Interstitial Co at the 30° Shockley partial in Si (Fd-3m) (Burgers vector 1/6⟨112⟩, line along ⟨110⟩, glide plane (111), core structure: glide set, with its core atoms paired along the line, one defect per 15.4 Å of line) was studied in dielectric-dependent r²SCAN hybrid on r²SCAN geometries (remark: the same calculation in r2SCAN missed its lab check; for the charge and state that HSE06 prefers), where its dislocation binding energy of the defect with charge +1, positive if attractive equals 0.12 eV.